crystal & symmetry & method & enthalpy of formation [eV/atom] \\
\hline
Gd3AuO6 & P-1 & r2SCAN & -2.90 \\
CdInBr3 & Cmcm & r²SCAN+rVV10 & -0.92 \\